First-principles data

formula; space group; case; functional; remark; result
SiC2N4; No. 224; +3.6% equibiaxial strain in (111); DD-PBE0; -; median photon energy of the optical transitions 9.977 eV
Ti2PtNiSi2; R3m; -; BLYP; -; conduction-band effective mass 3.31 m_0
Zr2PdNiSi4; No. 6; -; r²SCAN; -; volume per atom 16 A^3/atom
FeCoNi2; No. 44; -; PBEsol; -; net magnetic moment μ 1.3 μB per atom
Ir3Ag4Cu; No. 10; -; r²SCAN; -; formation energy per atom 0.4 eV per atom
SnVMoS6; No. 156; under an applied pressure of 1 GPa; WC; -; "electronic density of states near the Fermi level (within about 0.2 eV) 0.307 states/eV per atom; spin polarization near the Fermi level 42.73 %; maximum atom-resolved spin moment 1.058 μB"
NdCN2F; No. 63; -; MS1; doubtful: it includes the strain energy of another functional's geometry; formation energy per atom -1.7 eV per atom
Ti2FeCo9; No. 123; -; PET-OMat-S (machine-learned potential); -; "G_H 77.62 GPa; Young's modulus (Voigt–Reuss–Hill average) 199.4 GPa; elastic stiffness coefficient c11 212.1 GPa; elastic stiffness coefficient c12 130.1 GPa; elastic stiffness coefficient c13 126.2 GPa; elastic stiffness coefficient c33 199.9 GPa"
Sc4ZrFe5; No. 123; under an applied pressure of 2 GPa; CHGNet 0.3.0 (machine-learned potential); -; volume per atom 15 A^3/atom
FeRu4In5; No. 123; -; PBEsol; -; calculated electronic band gap 0.0 eV
CdCuZn2Se4; No. 121; -; AM05; -; electronic density of states near the Fermi level (within about 0.2 eV) 0.588 states/eV per atom
Pt5Ag3; No. 38; -; EAM (force field); without LO-TO splitting; highest-frequency Γ mode without LO–TO splitting 204 cm-1
La3Y2LuO9; No. 156; -1.5% equibiaxial strain in (10-10); PBEsol; doubtful; directional harmonic mean hole mass ⟨1/m_h*⟩⁻¹ 3.628 m_0
FeNiAl2; No. 123; -; PBEsol; -; "elastic stiffness coefficient c13 124.2 GPa; elastic stiffness coefficient c33 303.9 GPa; elastic stiffness coefficient c44 134.9 GPa; ν_H 0.251; aggregate compressional wave velocity V_P 7.391 km/s; transverse sound velocity v_t of the polycrystalline aggregate 4.264 km/s"
rubidium azide; No. 166; -; evGW0@r2SCAN; -; calculated minimum vertical band gap 7.455 eV
Mo2Al3; No. 139; -; r²SCAN; -; electronic density of states near the Fermi level (within about 0.2 eV) 0.470 states/eV per atom